DFT results

We ran rev-vdW-DF2 on the WF₆* → WF₅* + F* step on Si-terminated t-WSi₂(112) at a CH₃ precoverage of 4.8 nm⁻² (surface cell area 1.24 nm²) (remark: the layer rearranges into a higher form than its reference, and a lower one may exist; DFT didn't follow the whole path) and found that its length of the breaking W-F bond in the transition state is 2.82 Å, its absolute value of the transition-state imaginary frequency, frozen slab is 117 cm-1, its q_Bader(ads) at the TS is -1.29 e and its zero-point energy contribution to the forward activation barrier is -0.03 eV.